{"formula": "V_As with 2 F added near the interface of Al2O3 on As-terminated GaAs(001)", "case": "interface 1 (Al2O3 on the upper As-terminated GaAs(001) face), 0.7 Å into the GaAs", "xc": "r²SCAN", "remark": "one site in one model; includes a wider rearrangement of the stack; the defect moves or rebonds away from this site; not checked against measurements", "binding energy (positive if bound) relative to 2 separate atoms of interstitial F 8.9 Å into the GaAs (Fermi level at mid-gap of GaAs) [eV]": 6.07, "binding energy (positive if bound) relative to 2 separate atoms of interstitial F 8.9 Å into the GaAs (Fermi level at the CBM of GaAs) [eV]": 4.71}